Simulation summary

tetragonal Ac₂MgO₄ (space group #139) by r2SCAN => D_calc 8.76 g/cm^3, energy relative to competing phases 7 meV atom⁻¹, atomisation energy per atom 6.29 eV per atom
scheelite-type SrMoO4 (space group I41/a), (001) surface by r2SCAN => surface energy σ 0.52 J/m²
tetragonal BaCaAl₈ (space group #123) by r2SCAN => volume per atom 22.3 Å^3/atom
rhombohedral LiSr₄CeCd₄As₇ (space group #160) by r2SCAN => calculated Eg^dir 0.26 eV
hexagonal HoGa₂(101̄1) surface (space group #191) by r2SCAN => surface energy σ 1.14 J/m²
tetragonal Fe₄CoAlSi₄(105) surface (space group #99) by r2SCAN => surface energy σ 1.88 J/m²
tetragonal GeSi₈C₉ (space group #119) by Slack's formula on r2SCAN's elastic constants => lattice thermal conductivity estimated with the Slack equation at 300 K 83.6 W/m·K
tetragonal AuGaTe₂ (space group #122) by r2SCAN+rVV10 => volume per atom 29.6 Å^3/atom
ZnAl2SnN4 (space group I-42m) by r2SCAN => volume per atom 11.8 Å^3/atom
tetragonal YThSb₂ (space group #141) by r2SCAN+rVV10 => formation enthalpy -1.25 eV per atom
Ca2Ta2O6F (space group Fd-3m) by r2SCAN+rVV10 => ωp,a 0.58 eV, ħω_p,b 0.58 eV, plasma frequency ωp along c 0.58 eV, plasma frequency maximized over polarization directions 0.58 eV
Sc2Al5Si (space group P4/mmm), (111) surface by PBEsol => vacuum work function 4.07 eV
monoclinic K₂BiSc₅Te₁₀ (space group #12), temperature: 300 by Boltzmann equation in PET-MAD, on a structure that the potential relaxed and DFT didn't => fractional contribution of the wave-like channel to κph at T = 300 K from the BTE using a machine-learning potential (MLP) 15.13 %, relative contribution of four-phonon processes to the scattering of heat-carrying modes at 300 K, from the Boltzmann transport equation with a machine-learned potential 11.7 %, phonon mean free path at which the normalized cumulative κL reaches 0.5 (BTE with an MLFF, T = 300 K) 14.4 nm, κ_lat (a axis, 300 K, MLIP-BTE) 0.51 W/m·K, bb component of the lattice thermal conductivity tensor at 300 K (BTE with MLIP force constants) 1.66 W/m·K, c-axis lattice thermal conductivity at 300 K from the Boltzmann transport equation with a machine-learned potential 0.90 W/m·K
trigonal HgCd₂SeS₂ (space group #156) by HSE06 => calculated Eg^dir 0.92 eV
cubic LiLaMg₂(110) surface (space group #216) by r2SCAN => surface energy σ 0.85 J/m²
tetragonal CuTeBr (space group #91), carriers: electrons by HSE06 => HSE06 conduction-band effective mass in the light-mass direction 0.55 m_e, me* (HSE06, heaviest direction) 0.61 m_e, assured electron density-of-states effective mass (HSE06) 0.51 m_e, n-type Fermi surface complexity factor Nv*K* from HSE06 0.8, assured electron Fermi-surface complexity factor Nv*K* at the HSE06 level 0.8, minimum vertical separation between the two lowest conduction bands near the CBM (HSE06) 0.24 eV